diamond cubic Si, lattice vacancy (VSi), total magnetic moment 0 μB for q = +2 and 1 μB for q = +1 | HSE06 (remark: may be wrong, to judge by measurements) | (2+/+) defect level above the top of the valence band 0.08 eV | (2+/+) defect level below the bottom of the conduction band 1.06 eV
InGaZnO4 (#10), Ag dopant on a Ga site (AgGa), no cation disorder, net spin moment per supercell 0 μB in charge state 0 and 1 μB in charge state -1 | r2SCAN (remark: this method missed its lab check) | (0/-) defect level above the top of the valence band 0.91 eV | (0/-) defect level below the bottom of the conduction band 0.88 eV